Within DFT (PBEsol), Y₄Ag₂ZnAl (space group R3̄m, rhombohedral) is found to have an E_f of -0.35 eV atom⁻¹. a (100)-oriented NaAg₂Cl₃ surface (space group I4/mmm, tetragonal) (9.7 Å film) was studied in hybrid DFT (HSE06), where its surface energy per unit area equals 0.29 J/m^2. IrCo3Si2 (space group Pmc21) was studied in hybrid DFT (HSE06), where its theoretical band-gap energy equals 0.00 eV. A neutral Ir-on-Sc antisite defect (IrSc) (11-fold site) in Sc₄IrCo₂ (space group R3̄m, rhombohedral) (28-atom cell, from the pure elements) was studied in DFT (r2SCAN), where its E_f equals 0.04 eV. a (001)-oriented rock salt AgBr surface (14.2 Å film) was studied in PET-MAD-S 1.6 (machine-learned potential), where its surface energy per unit area equals 0.19 J/m^2. Li₄Si₂Se₃S₃ (space group P1, triclinic) was studied in PET-OMAD-S (machine-learned potential), where its Hill shear modulus equals 12.78 GPa, its modulus of elasticity (Hill average) equals 34.10 GPa, its highest Γ-point phonon frequency of the simulation cell equals 552.7 1/cm, its mixing enthalpy with respect to Cmc21 Li₂SiS₃ and Cmc21 Li₂SiSe₃ equals 4.600 meV/atom, its Poisson's ratio ν_H in the Hill approximation equals 0.334 and its v_L (polycrystal) equals 4.299 km s⁻¹. Vanadium incorporated on the Ta sublattice (site 1 of 2) in 4Hb-TaS₂ (space group P6₃/mmc, hexagonal) (1 in 12) was studied in HISS (remark: doubtful: the cells may be in different spin or electronic states, so their differences needn't come from the stated change), where its total spin moment m_s of the cell equals 2.507 Bohr magnetons. Vanadium incorporated on the Ti sublattice in L12 TiAl₃ (space group Pm3̄m, cubic) (1 in 8) was studied in SevenNet-0 (machine-learned potential), where its substitutional energy equals 0.82 eV.